triclinic La2Cu2P3 (lanthanum copper phosphide) (space group #2), substitutional S on the P site (8-fold site), site fraction 1/12 by r2SCAN+SOC (remark: doubtful: it includes the strain energy of another functional's geometry) -> substitution energy E_sub -0.84 eV
orthorhombic Lu3TaO7 (lutetium tantalum oxide) (space group #20), substitutional Ti on the Lu site (7-fold site), site fraction 1/12 by r²SCAN -> M_tot per cell 1 μ_B, largest atomic spin magnetic moment 0.695 μ_B
hexagonal Ti6GaSi (titanium gallium silicide) (space group #187), substitutional As on the Si site, site fraction 1/6 by LDA -> mean density of states in a window of roughly ±0.4 eV centred on EF 1.032 states/eV per atom
monoclinic Cu2ZrS3 (copper zirconium sulfide) (space group #12), (110) surface, film thickness 10.9 Å by mBEEF (remark: doubtful: it includes the strain energy of another functional's geometry) -> γ_surf 0.47 J m⁻²
tetragonal intermetallic Ca3Pd2Au (space group #123) by PET-MAD-S 1.6 (machine-learned potential) -> formation enthalpy -0.73 eV/atom
Nb2Ru3In (space group P4/mmm) by PET-OMAD-S (machine-learned potential) -> volume per atom 15.7 Å^3/atom
Hf3Rh2CuGaAl2 (space group Amm2), (010) surface, 6.2 Å film by LDA (remark: doubtful: it includes the strain energy of another functional's geometry) -> γ_surf 2.60 J m⁻²
monoclinic ordered Cd0.5Zn0.5Se (space group #5), substitutional Bi on the Se site (next to 1 Cd and 3 Zn), site fraction 1/18 by LDA (remark: doubtful: it includes the strain energy of another functional's geometry) -> substitution energy E_sub 2.72 eV
tetragonal intermetallic Ba2Ag4Sn3Bi (space group #115), neutral antisite Ag on the Sn sublattice (5-fold site), 30-atom supercell by LDA -> mean density of states in a window of roughly ±0.4 eV centred on EF 0.448 states/eV per atom
rhombohedral BeZn4S5 (beryllium zinc sulfide) (space group #160) by GGA-PBEsol -> formation enthalpy -0.86 eV/atom
monoclinic LaNa2SbTe4 (space group #10) by HSEsol -> bulk modulus 31 GPa
(11-20)-oriented trigonal ZrHfCTe surface (space group #164), film thickness 8.7 Å by rev-vdW-DF2 -> work function Φ 4.17 eV
triclinic AlGa5P5As (space group #1), substitutional O on the P site (site 4 of 5), site fraction 1/10 by optB88-vdW (remark: doubtful) -> M_tot per cell 0.357 μ_B, largest atomic spin magnetic moment 0.086 μ_B
hexagonal PdWP2 (palladium tungsten phosphide) (space group #194), substitutional Bi on the P site, site fraction 1/16 by TM (remark: doubtful: it includes the strain energy of another functional's geometry) -> substitution energy E_sub 2.37 eV
PbSnSSe (space group Cm), (010) surface, 10.6 Å film by HSE -> ionisation energy 5.22 eV
AgCu19 (space group P-1) by r²SCAN -> lattice parameter a 4.408 angstrom, cell length b 5.693 angstrom, c 9.925 angstrom
tetragonal AgIn5Te8 (silver indium telluride) (space group #111), substitutional Sb on the Te site (next to 1 Ag and 2 In), site fraction 1/16 by HSE -> substitution energy E_sub 1.33 eV
monoclinic Pb2GeTe2Se (space group #15) by PET-OMAD-S (machine-learned potential) -> Debye temperature ΘD from the average sound velocity 189.2 K
monoclinic La3Y2GaSe4 (lanthanum yttrium gallium selenide) (space group #8) by GGA-PBEsol -> formation enthalpy -1.69 eV/atom
(010)-oriented orthorhombic intermetallic NbCoAl surface (space group #62), film thickness 5.8 Å by r²SCAN -> mean density of states in a window of roughly ±0.2 eV centred on EF 0.753 states/eV per atom
monoclinic SrBaSH2 (space group #12) by SOGGA11-X (remark: doubtful: it includes the strain energy of another functional's geometry) -> energy of mixing ΔE_mix (reference states: Ba2SH2 and Sr2SH2, both in space group P-3m1) 14.46 meV per atom
tetragonal Sc2NiAl4Ge2 (scandium nickel aluminum germanide) (space group #139), (001) surface, film thickness 9.3 Å by vdW-DF3-opt1 -> mean density of states in a window of roughly ±0.2 eV centred on EF 0.597 states/eV per atom
(001)-oriented orthorhombic intermetallic LaZnAl surface (space group #62), film thickness 11.2 Å by r²SCAN -> mean density of states in a window of roughly ±0.2 eV centred on EF 0.593 states/eV per atom
orthorhombic Pt6Cu5As (platinum copper arsenide) (space group #71) by GGA-PBEsol -> calculated bandgap 0.00 eV